Computed values

Task: estimate the r2SCAN on r2SCAN+rVV10 geometries result for intact adsorbed tBuNHNH2 on α-cristobalite SiO2(101) with 4.9 single silanols per nm² (coverage 0.61 per nm²).
Answer: change in vacuum level on adsorption (after minus before) -0.79 eV